DFT results

At the DFT (r2SCAN) level, a near-interfacial (V_O + 2 H) defect in the a-Al₂O₃/bixbyite In₂O₃(001) heterostructure (depth into In₂O₃ (bixbyite) from interface 1: 7.3 Å) (remark: one site in one model; the passivant doesn't stay bonded at the defect; an unsure charge correction; the same calculation in HSE06 missed its lab check) shows a position of the +4/+2 defect level above the bixbyite In₂O₃ valence band maximum of 1.48 eV.